PBEsol+SOC run on Nb2MoRu9 in P-3m1, No. 164 finished: D(E) averaged from about 0.4 eV below to about 0.4 eV above E_F = 1.073 states/eV per atom
HSE06 hybrid DFT run on La2Zr2BiPb in Imma finished: D(E) averaged from about 0.4 eV below to about 0.4 eV above E_F = 0.793 states/eV per atom, ΔE_mix vs. P4/nmm LaZrBi and P4/nmm LaZrPb = -5.267 meV per atom
HSE06 hybrid DFT run on MoGaSb in I4mm, No. 107 finished: D(E) averaged from about 0.4 eV below to about 0.4 eV above E_F = 0.092 states/eV per atom
MS-B86bl run on W2TiMoSe8 in Pmm2, No. 25, shear strain of +0.75% between the [010] and [100] directions finished: D(E) averaged from about 0.4 eV below to about 0.4 eV above E_F = 0.321 states/eV per atom
AM05 run on cubic niobium carbide finished: D(E) averaged from about 0.4 eV below to about 0.4 eV above E_F = 0.366 states/eV per atom
DFT-LDA run on ScAlB4 in P6/mmm, No. 191, 1:1 superlattice finished: D(E) averaged from about 0.4 eV below to about 0.4 eV above E_F = 0.196 states/eV per atom
DFT-LDA run on PtGe3Se4Te4 in Cm, No. 8 finished: D(E) averaged from about 0.4 eV below to about 0.4 eV above E_F = 0.547 states/eV per atom
r2SCAN meta-GGA run on Y4AgAu3Te2 in Imm2, No. 44 finished: D(E) averaged from about 0.4 eV below to about 0.4 eV above E_F = 0.738 states/eV per atom, polycrystalline shear modulus in the Voigt-Reuss-Hill approximation = 15.13 GPa, Hill-averaged Young's modulus = 42.28 GPa, maximum zone-centre vibrational frequency of the computational cell = 209.2 1/cm, ΔE_mix vs. P-6m2 Y2Ag2Te and P-6m2 Y2Au2Te = -8.079 meV per atom, VRH Poisson's ratio = 0.397
HSE06 hybrid DFT run on ScRh5 in Cmmm finished: D(E) averaged from about 0.4 eV below to about 0.4 eV above E_F = 0.798 states/eV per atom
r2SCAN+rVV10 run on MnFeAuC in P2/m finished: D(E) averaged from about 0.4 eV below to about 0.4 eV above E_F = 0.492 states/eV per atom, near-E_F spin polarization = -53.55 %, largest local spin magnetic moment μ_spin = 2.739 μB
r2SCAN+rVV10 run on TaNbCo4B4 in Cmmm, No. 65 finished: D(E) averaged from about 0.4 eV below to about 0.4 eV above E_F = 0.523 states/eV per atom
DFT (PBEsol) run on In4B2As3Sb3 in P3m1 (remark: doubtful) finished: D(E) averaged from about 0.4 eV below to about 0.4 eV above E_F = 0.216 states/eV per atom
BEEF-vdW run on PbSi7C2Ge6 in Imm2, No. 44 finished: D(E) averaged from about 0.4 eV below to about 0.4 eV above E_F = 0.211 states/eV per atom
rev-vdW-DF2 run on Ti2Mo2SSe7 in P3m1, No. 156 finished: D(E) averaged from about 0.4 eV below to about 0.4 eV above E_F = 0.307 states/eV per atom
PBEsol+SOC run on Sc6Co3RuNi2 in I4mm, No. 107 finished: D(E) averaged from about 0.4 eV below to about 0.4 eV above E_F = 0.556 states/eV per atom, largest local spin magnetic moment μ_spin = 0.521 μB, maximum absolute local orbital moment = 0.028 μB
vdW-DF-cx run on MgCdIn in F-43m, No. 216 finished: D(E) averaged from about 0.4 eV below to about 0.4 eV above E_F = 0.374 states/eV per atom